Simulation summary

| Formula | Space group | Method | Formation enthalpy [eV/atom] |
|---|---|---|---|
| Ir3Te4 | No. 166 | rev-vdW-DF2 | -0.03 |